{"formula": "corundum (Al2O3)", "case": "vacancy–Si defect pair (V_O–Si_Al), most stable configuration of each charge state", "xc": "DFT-HSE06", "remark": "not checked against measurements", "defect relaxation volume in charge state +1 at EF = E_VBM [Å3]": -2.9, "relaxation volume for q = +1, EF at the CBM [Å3]": 5.3, "biaxial strain coefficient of the formation energy ((001) plane, tensile strain positive) in charge state +1, Fermi energy at the valence-band maximum [meV/%]": 164, "dE_f/dε for uniaxial stress ∥ [100] (ε > 0 in tension, q = +1, EF = E_VBM, min. over orientations) [meV/%]": 37, "strain coefficient of the formation energy (tension positive) for uniaxial loading along [100] with free lateral relaxation, most positive over orientations, charge +1, Fermi level at EV [meV/%]": 73}
{"formula": "HfO2", "sg": "Pca21", "case": "vacancy of Hf next to a vacancy of O, in its lowest form at each charge", "xc": "DFT-r2SCAN", "remark": "not checked against measurements", "defect relaxation volume in charge state -3 at EF = E_VBM [Å3]": 6.9, "relaxation volume for q = -3, EF at the CBM [Å3]": 1.5}
{"formula": "GaN", "case": "vacancy–Y defect pair (V_Ga–Y_Ga), at the energy minimum of the migration path", "xc": "DFT-PBEsol", "remark": "a rival form or path lies close; not checked against measurements", "defect relaxation volume in charge state -3 at EF = E_VBM [Å3]": 10.9, "relaxation volume for q = -3, EF at the CBM [Å3]": -5.9}
{"formula": "baddeleyite (ZrO2)", "case": "Zr interstitial, most stable configuration of each charge state", "xc": "DFT-r2SCAN", "remark": "not checked against measurements", "defect relaxation volume in charge state +2 at EF = E_VBM [Å3]": 16.1, "relaxation volume for q = +2, EF at the CBM [Å3]": 16.4, "biaxial strain coefficient of the formation energy ((001) plane, tensile strain positive) in charge state +2, Fermi energy at the valence-band maximum [meV/%]": -151, "∂E_form/∂ε for [100] uniaxial loading with free lateral relaxation, tensile strain positive, charge +2, Fermi energy at the VBM [meV/%]": -10}
{"formula": "cubic AlP", "sg": "F-43m", "case": "Al-site Tl at the (111) ISF, charge state 0", "xc": "r2SCAN (VASP)", "relaxation volume at a bulk-like site far from the fault plane [Å3]": 10.9}
{"formula": "AlN", "case": "Si–B defect pair (Si_Al–B_Al), most stable configuration of each charge state", "xc": "DFT-r2SCAN", "remark": "not checked against measurements", "defect relaxation volume in charge state +1 at EF = E_VBM [Å3]": -10.3, "relaxation volume for q = +1, EF at the CBM [Å3]": -3.5, "biaxial strain coefficient of the formation energy ((001) plane, tensile strain positive) in charge state +1, Fermi energy at the valence-band maximum [meV/%]": 273, "dE_f/dε for uniaxial stress ∥ [100] (ε > 0 in tension, q = +1, EF = E_VBM, min. over orientations) [meV/%]": 62, "strain coefficient of the formation energy (tension positive) for uniaxial loading along [100] with free lateral relaxation, most positive over orientations, charge +1, Fermi level at EV [meV/%]": 154}
{"formula": "beta-Ga2O3", "sg": "C2/m", "case": "Nb on Ga's site, in its lowest form at each charge", "xc": "DD-r2SCAN", "remark": "not checked against measurements", "defect relaxation volume in charge state +2 at EF = E_VBM [Å3]": 5.9, "relaxation volume for q = +2, EF at the CBM [Å3]": 20.3, "biaxial strain coefficient of the formation energy ((001) plane, tensile strain positive) in charge state +2, Fermi energy at the valence-band maximum [meV/%]": -71, "∂E_form/∂ε for [100] uniaxial loading with free lateral relaxation, tensile strain positive, charge +2, Fermi energy at the VBM [meV/%]": 4}
{"formula": "zinc-blende GaP", "sg": "F-43m", "case": "interstitial H, in its lowest form at each charge", "xc": "DFT-HSE06", "remark": "not checked against measurements", "defect relaxation volume in charge state +1 at EF = E_VBM [Å3]": 11.8, "relaxation volume for q = +1, EF at the CBM [Å3]": 8.6, "biaxial strain coefficient of the formation energy ((001) plane, tensile strain positive) in charge state +1, Fermi energy at the valence-band maximum [meV/%]": -74, "dE_f/dε for uniaxial stress ∥ [110] (ε > 0 in tension, q = +1, EF = E_VBM, min. over orientations) [meV/%]": -53, "strain coefficient of the formation energy (tension positive) for uniaxial loading along [110] with free lateral relaxation, most positive over orientations, charge +1, Fermi level at EV [meV/%]": -19}
{"formula": "cubic Y2O3", "case": "Cl interstitial, at the energy minimum of the migration path", "xc": "DFT-HSE06", "remark": "a rival form or path lies close; not checked against measurements", "defect relaxation volume in charge state -1 at EF = E_VBM [Å3]": 18.8, "relaxation volume for q = -1, EF at the CBM [Å3]": 14.2}
{"formula": "Mo3Al", "sg": "Pm-3n", "case": "interstitial O", "xc": "DFT-r2SCAN", "relaxation volume V_rel calculated with a supercell of 216 lattice sites [Å3]": 11.2, "distance from the point-defect atom to the closest aluminum atom [Å]": 1.73}
{"formula": "3C-SiC", "sg": "F-43m", "case": "B on Si's site next to B on Si's site, in its lowest form at each charge", "xc": "DFT-HSE06", "remark": "not checked against measurements", "relaxation volume in charge state 0 [Å3]": -9.8, "lowest (most negative or least positive) strain derivative of the formation energy among defect orientations, (001) biaxial tension, q = 0 [meV/%]": 166, "max. slope of formation energy vs. (001) biaxial tensile strain across orientational variants of the defect, charge 0 [meV/%]": 234, "rate of change of the formation energy with uniaxial-stress tensile strain along [110], q = 0, lowest value over orientations [meV/%]": 35, "highest slope of formation energy vs. tensile strain among defect orientations, uniaxial stress along [110], charge 0 [meV/%]": 140}
{"formula": "Ir", "case": "substitutional Re impurity", "xc": "DFT-PBEsol", "remark": "this method missed its lab check", "relaxation volume [Å3]": 0.3, "slope of the defect formation energy versus biaxial strain in the (111) plane (tensile positive) [meV/%]": -11, "slope of defect formation energy vs. axial tensile strain, uniaxial stress in the [100] direction [meV/%]": -3}